Computed values

compound	space group	system	theory	remark	result
TaRuRhGa intermetallic	I-4m2, no. 119	(100)-oriented surface, 8.2 Å thin film	HISS	-	computed bandgap 0.0 eV
CrRu3 intermetallic	P63/mmc, no. 194	-	PBEsol	-	elastic tensor component C33 621.0 GPa; elastic tensor component C44 178.7 GPa; ν_H 0.266; polycrystalline longitudinal elastic wave velocity v_l 7.042 km/s; transverse sound velocity v_t of the polycrystalline aggregate 3.974 km/s; Θ_D (elastic) 561.7 K
PdAuAg	C2	-	PBEsol	-	formation enthalpy -0.1 eV per atom
SrTiSn3	P63/mmc	(11-20) surface, 13.8 Å film	HISS	-	density of states N(E) averaged over approximately E_F ± 0.2 eV 0.361 states/eV per atom
2H-WTe2	-	atomically thin sheet, layer number N = 1	PBE0@PBE	-	valence band maximum below the vacuum level 5.2 eV
ruthenium rhodium chromium phosphide RuRhCr2P4	Pm, no. 6	-	HSE06	not the ground state; doubtful: the cell isn't fully relaxed	magnetic moment per atom 0.6 Bohr magnetons per atom
VTe2H	R3m, no. 160	atomically thin sheet, 2-layer-thick film	rVV10	-	electron affinity (EA) 4.3 eV
Zn6S5Se(10-10) surface	P31m, no. 157	5.7 Å thin film	HSE06	-	electron affinity (EA) 3.0 eV
platinum nickel germanide PtNiGe	P4/nmm, no. 129	neutral Ni on the Ge site, periodic cell with 24 atoms	HSE12s	-	density of states N(E) averaged over approximately E_F ± 0.4 eV 0.182 states/eV per atom; spin polarisation near the Fermi level -13.03 %; total spin moment per cell 2.21 Bohr magnetons; highest spin moment of any atom 1.634 Bohr magnetons
potassium sodium gold oxide K2Na3AuO4	C2/m, no. 12	neutral Na-site vacancy (site 1 of 2), periodic cell with 30 atoms	PBEsol	-	total spin moment per cell 0.999 Bohr magnetons; highest spin moment of any atom 0.126 Bohr magnetons
tantalum niobium carbide Ta2Nb4C3	Cm, no. 8	W atom occupying a Nb lattice site (site 4 of 4), sublattice concentration 1/12	PBEsol	-	density of states N(E) averaged over approximately E_F ± 0.4 eV 0.410 states/eV per atom
rock-salt CrN	Fm-3m	(001) surface, 6.1 Å film	r2SCAN	not the ground state; doubtful	specific surface energy 1.6 J m-2
Ir4Rh4Ni intermetallic	I4/mmm, no. 139	(110)-oriented surface, 11.3 Å thin film	HSE12s	doubtful: it includes the strain energy of another functional's geometry	specific surface energy 2.8 J m-2
Sr2Pd intermetallic	Pnma, no. 62	-	HSE06	-	density of states N(E) averaged over approximately E_F ± 0.4 eV 0.460 states/eV per atom
Ti4Mo	P21/m	(001) surface, 8.0 Å film	HSE06	doubtful: it includes the strain energy of another functional's geometry	specific surface energy 1.8 J m-2
Cu5Co2PtNi6 intermetallic	Cm, no. 8	-	EAM (force field)	doubtful: the cell and its end members may not have kept one structure	ΔH_mix relative to Cu5Co3Ni6 (Cm) and Cu5Pt3Ni6 (Cm) -5.527 meV/atom